When C1 Hf2 N7 Nb2 Zr4 in C2/m (close pair) is calculated with HSE06 (remark: doubtful: it includes the strain energy of another functional's geometry), the pair association energy (negative favors association) is 0.091 eV.
We ran PBEsol on the (100) surface of HfNi2Cu in I4/mmm (7.5 Å film) and found that its electronic density of states near the Fermi level (within about 0.2 eV) is 0.849 states/eV per atom.
When a neutral Si vacancy in GdCo2Si2 in I4/mmm (40-atom cell, from the pure elements) is calculated with PBEsol, the energy of formation is 3.93 eV.
When the (010) surface of Ge1 N2 O1 Ti1 in Cc (9.0 Å film) is calculated with MACE-MPA-0+D3(BJ) (machine-learned potential), the γ_surf is 1.38 J/m2.
We ran r²SCAN on the (101) surface of Ba3 O6 Y2 in I4/mmm (8.5 Å film) and found that its average nearest-neighbor distance is 2.276 angstrom, its film thickness (nucleus to nucleus) is 7.952 angstrom and its shortest interatomic distance d_min is 2.108 angstrom.
We ran r²SCAN on the (110) surface of Co4 Ga3 Ge1 in P4/mmm (8.0 Å film) (remark: doubtful) and found that its work function Φ is 4.64 eV.
When a substitutional In impurity at the Cd site (site 1 of 3) in Cd3 Te4 Zn1 in Pm (1 in 12) is calculated with r2SCAN+D4 (remark: doubtful: the moment doesn't fit the electron count, so bands are partly filled on this k-mesh), the net spin magnetization integrated over the cell is 0.750 Bohr magnetons and the maximum local spin moment is 0.178 Bohr magnetons.
We ran PBEsol on the (110) surface of WAl in Fd-3m (8.8 Å film) and found that its electronic density of states near the Fermi level (within about 0.2 eV) is 0.591 states/eV per atom.
We ran PBEsol on a substitutional S impurity at the O site (next to 2 Al and 1 Pt) in Al1 O4 Pt1 in I41md (1 in 16) and found that its electronic density of states near the Fermi level (within about 0.4 eV) is 0.425 states/eV per atom.
We ran HSE12 on Cd2 Mg1 S1 Se2 in Imm2 and found that its calculated Eg^dir is 2.519 eV.
We ran PBEsol on Ge1 In1 O3 in P-31m and found that its V/N is 14.6 Å³/atom.
When In1 N1 Sc2 in P63/mmc is calculated with HSE06 (remark: doubtful: it includes the strain energy of another functional's geometry), the formation enthalpy is -1.29 eV per atom.
We ran HSE06 on a substitutional Pb impurity at the Na site (site 2 of 2) in Cd1 Na2 O4 Ti1 in I-4 (25% Pb) and found that its calculated largest energy gap near the Fermi level is 2.633 eV, its calculated energy separation between the highest filled and lowest empty states is 0.334 eV, its net spin magnetization integrated over the cell is 1 Bohr magnetons and its maximum local spin moment is 0.220 Bohr magnetons.
We ran PBEsol on Ba5BiSbO2 in Cm and found that its average electron effective mass is 0.73 m_0.
When the (110) surface of Fe2Pt3Ni in P4/mmm (5.7 Å film) is calculated with HSE06, the calculated band gap is 0.00 eV.
When a neutral Ge vacancy (site 1 of 2) in GeNO2 in Pm (32-atom cell) is calculated with rVV10, the net spin magnetization integrated over the cell is 4 Bohr magnetons and the maximum local spin moment is 0.874 Bohr magnetons.
We ran HSE06 on Ag2 S5 Sr2 Zr1 in C2/m and found that its avg. distance from S to its 2 NNs is 2.566 angstrom.
We ran PBEsol on a substitutional Si impurity at the Ga site (site 1 of 2) in Al1 As4 Ga2 In1 in Pmm2 (1 in 8) (remark: doubtful) and found that its substitution energy is 1.23 eV.
We ran PBEsol on a neutral Mo vacancy defect in F6 Mo1 V1 in R-3 (32-atom cell) and found that its net spin magnetization integrated over the cell is 14 Bohr magnetons and its maximum local spin moment is 1.803 Bohr magnetons.
When B1 La2 Pd6 in R-3m is calculated with PBEsol (remark: without LO-TO splitting), the maximum zone-center phonon frequency (no LO-TO splitting) is 530 cm⁻¹.
We ran vdW-DF3-opt2 on the (010) surface of alpha-Rb2Te in Pnma (8.2 Å film) (remark: doubtful: it includes the strain energy of another functional's geometry) and found that its γ_surf is 0.30 J/m2.
When the (010) surface of CsRbIn2O2 in Cm (7.1 Å film) is calculated with r²SCAN (remark: doubtful: the cells may differ in a second way, such as a distortion that only some of them made, so their differences needn't come from the stated change), the EA is 2.06 eV.
When a nanosheet of I6 Li2 Te1 is calculated with r²SCAN, the E_vac − E_VBM is 6.61 eV.
When Sc3NiAu2 in P-3m1 is calculated with HSEsol, the electronic density of states near the Fermi level (within about 0.4 eV) is 0.534 states/eV per atom.